Simulation summary

| formula | system | method | remark | areal number density of film O to electrode Pt contacts [per nm²] | minimum O(film)–Pt(electrode) interatomic distance d_min [Å] | average O(film)–Pt(electrode) contact distance [Å] | areal number density of film Hf to electrode Pt contacts [per nm²] | minimum Hf(film)–Pt(electrode) interatomic distance d_min [Å] | average Hf(film)–Pt(electrode) contact distance [Å] |
|---|---|---|---|---|---|---|---|---|---|
| Pt(111)/Pca2_1-Hf0.5Zr0.5O2(111)/Pt(111) junction in short circuit | 6 cation planes thick, ordered alloy, fcc Pt strained to fit the film, abrupt single-domain model, polarization counted from cubic fluorite, with La in place of all the outermost cations and 1/2 O removed for each outermost cation at its top interface, polarized away from the top interface, at the interface that the polarization points toward | r2SCAN+rVV10 | not checked against measurements | 6.6 | 2.05 | 2.12 | 13.3 | 2.87 | 3.29 |